Simulation summary

With r2SCAN meta-GGA, we obtain for Ti8MoC6Sb2 (space group No. 7) a shear modulus of 101 GPa and a Young's modulus of 252 GPa. With r2SCAN meta-GGA, we obtain for CaPd2B (space group No. 180) a volume of 16.2 Å³ per atom. Calculations on CsRb3V4F12 (space group No. 194) with r²SCAN+U yield a formation energy of -3.02 eV per atom. With r²SCAN+rVV10, we obtain for NaGeO(OH)3 (space group No. 148) a volume of 10.3 Å³ per atom. With r2SCAN meta-GGA, we obtain for the (101) surface of Nb6O (space group C2/m) a surface energy of 2.51 J/m². With r2SCAN meta-GGA, we obtain for Co3BeGe2 (space group No. 38) a density of 7.11 g/cm³, an energy above competing phases of 176 meV/atom, a cohesive energy of 4.26 eV/atom and a states at Fermi level of 0.61 per eV per atom. Calculations on LaTa2Ru3 (space group P4/mmm) with r2SCAN meta-GGA yield a volume of 17.9 Å³ per atom. Calculations on Zr6Al6Sn2C9 (space group P-3m1) with r²SCAN+rVV10 yield a net magnetic moment of 0.00 μB per atom. Calculations on TiNi (space group Pnma) with r2SCAN meta-GGA yield a shear modulus of 42 GPa and a Young's modulus of 116 GPa. In experiments on TiNi (austenite, Pm-3m), the Young's modulus is 83 GPa. In experiments on TiNi (phase not stated), the shear modulus is 27 GPa (parent (austenite) phase). With r2SCAN meta-GGA, we obtain for BaAg2GeS4 (space group No. 23) an electronic permittivity by r2SCAN of 6.04. With r²SCAN+rVV10, we obtain for the (100) surface plane of Li2Ca9Sn3O4 (space group No. 65) a work function of 3.18 eV. Calculations on CaNiRuB2 (space group No. 119) with r2SCAN meta-GGA yield a net magnetic moment of 0.00 μB per atom. Calculations on a neutral vacant Cu site in CuGaSi2P4 (space group No. 121) with r2SCAN meta-GGA yield a change of the net moment by a vacancy of 0.00 μB. Calculations on a neutral vacant C site in UZr2C3 (space group No. 12) (at the C-rich extreme) with r2SCAN meta-GGA yield a formation energy of 1.94 eV. Calculations on Lu8Si4O19(O2) (space group No. 1) with r2SCAN meta-GGA yield a density of 7.42 g/cm³, an energy above competing phases of 61 meV/atom and a cohesive energy of 6.87 eV/atom. Calculations on TlBa6In2Ta3O18 (space group I4/m) with r2SCAN meta-GGA yield a volume of 14.5 Å³ per atom. With r²SCAN, against HSE06's band edges, we obtain for Cu on Be's site in MgBe3Te4 (space group Pmn21) a Cu's acceptor level above the valence-band top of 0.74 eV and a defect's deepest level, from the nearer band edge of 0.74 eV. With r2SCAN meta-GGA, we obtain for Sc8Pt24B (space group No. 221) a volume of 15.6 Å³ per atom. With r2SCAN meta-GGA, we obtain for V7S8 (space group No. 152) an elongation of the equilibrium shape of 1.03, a flatness of the equilibrium shape of 1, a mean surface energy of the equilibrium shape of 1.02 J/m², a formation energy of a 5 nm particle of -1.168 eV per atom and a sphericity of the equilibrium shape of 0.91. With r2SCAN meta-GGA, we obtain for the (10-10) surface plane of CoSn-type NiIn (ISPIN = 1) a work function of 4.20 eV. Calculations on Y7ScO12 (space group No. 15) with HSE06 hybrid DFT yield a calculated least direct gap of 5.54 eV. With r2SCAN meta-GGA, we obtain for TlInTaWO6 (space group No. 74) (remark: the magnetic order is undecided) a net magnetic moment of 0.05 μB per atom. Calculations on Pt12Si5P (space group P4/mmm) with r2SCAN meta-GGA yield a density of 14.98 g/cm³, an energy above competing phases of 34 meV/atom, a cohesive energy of 5.94 eV/atom and a states at Fermi level of 0.27 per eV per atom. With LDA against the same mixture, we obtain for skutterudite-type NiP3 (compare: mixture) an energy in LDA above the mixture of its competing phases of -39 meV per atom. With r2SCAN meta-GGA, we obtain for Ba2CaZn2 (space group No. 139) (remark: the magnetic order is undecided) a largest atomic moment of 0.04 μB, a magnetisation of 0.01 T and a size of the spin polarisation at Fermi level of 2 %. Calculations on CsAcSiO4 (space group No. 62) with r2SCAN meta-GGA yield a calculated band gap of 5.45 eV. Calculations on MgPd2Pb2 (space group P-3m1) with r2SCAN meta-GGA yield a volume of 21.6 Å³ per atom. Calculations on the (211) surface plane of Ba3Sc2Te2O12 (space group No. 115) with r2SCAN meta-GGA yield a surface energy of 1.27 J/m². With r2SCAN meta-GGA, we obtain for the (113) surface plane of ordered Co3Ge0.5Si0.5 (space group No. 123) a surface energy of 2.06 J/m². Calculations on TaMo4C5 (space group No. 194) with GGA-PBEsol yield a net magnetic moment of 0.00 μB per atom. With r2SCAN meta-GGA, we obtain for Y2Zr5N8 (space group No. 166) a density of 6.39 g/cm³, an energy above competing phases of 112 meV/atom, a cohesive energy of 6.81 eV/atom and a states at Fermi level of 0.11 per eV per atom. With r2SCAN meta-GGA, we obtain for the (20-1) surface of Co3Sn4 (space group C2/m) a surface energy of 1.04 J/m².